Calculated properties

Mn6CN2(11-20) slab (P-31m), 4.7 Å film
functional: r²SCAN
total magnetic moment per atom: 2.3 μB/atom

Np2Se5(001) slab (P42/nmc), 10.3 Å film
functional: PBEsol
remark: doubtful: the k-mesh, or the interpolation on it, may be too coarse
total magnetic moment per atom: 1.0 μB/atom

TiAu3Zn3(0001) slab (R-3), 12.0 Å film
functional: HSE06
total magnetic moment per atom: 0.2 μB/atom

Ni3W (Pm-3m)
functional: TM
total magnetic moment per atom: 0.5 μB/atom